alpha-quartz SiO2, niobium dopant on a silicon site (Nb_Si), substituted fraction x = 1/9; r²SCAN0 (remark: doubtful); theoretical widest gap near the Fermi level: 3.990 eV; vs expt.: undoped SiO2 (quartz, P3121): band gap 9.0 eV (approximate)
monoclinic SrBaGeSe4 (P2_1/m, monoclinic), arsenic dopant on a selenium site (As_Se) (site 2 of 3), substituted fraction x = 1/16; DFT-HSE06; theoretical widest gap near the Fermi level: 1.303 eV; theoretical gap between filled and empty levels: 0.854 eV; net spin moment of the cell: 1 μB; largest spin moment on one atom: 0.393 μB
hexagonal ZnCd2S3 (P6_3mc, hexagonal); DFT-HSE06; theoretical widest gap near the Fermi level: 2.369 eV; theoretical gap between filled and empty levels: 2.369 eV
trigonal Al5ScN6 (P31m, trigonal); DFT-HSE06; theoretical widest gap near the Fermi level: 5.246 eV; theoretical gap between filled and empty levels: 5.246 eV
triclinic GaIn7Se6S2 (P1, triclinic); DFT (LDA); theoretical widest gap near the Fermi level: 0.285 eV; theoretical gap between filled and empty levels: 0.285 eV
Ga3TeSeS, aluminum dopant on a gallium site (Al_Ga) (next to 1 Ga and 3 Se) in a sheet, substituted fraction x = 1/18; DFT-HSE06; theoretical widest gap near the Fermi level: 2.343 eV; theoretical gap between filled and empty levels: 2.343 eV
cubic AlLiCs2Cl6 (Fm-3m, cubic), silicon dopant on an aluminum site (Si_Al), substituted fraction x = 1/4; RS-DDH; theoretical widest gap near the Fermi level: 2.489 eV; theoretical gap between filled and empty levels: 2.353 eV; net spin moment of the cell: 1 μB; largest spin moment on one atom: 0.312 μB
tetragonal Ga2S2Te (I4_1md, tetragonal); rSCAN; theoretical widest gap near the Fermi level: 2.443 eV; theoretical gap between filled and empty levels: 2.443 eV